Calculated properties

formula & system & method & remark & electric quadrupole coupling constant C_Q of the O-17 nucleus [MHz] \\
\hline
amorphous phase of InGaZnO4 (3 K/ps quench) & O atom (bonded to 3 In at 2.10 to 2.14 Å), melt-quench model no. 4, without defects & LAK on r²SCAN geometries & such values missed their lab check; a learned potential made the glass & 3.90 \\